We ran r²SCAN+rVV10 on Mo2TiSe2Te4 (P-6m2) and found that its computed band gap is 0.0 eV.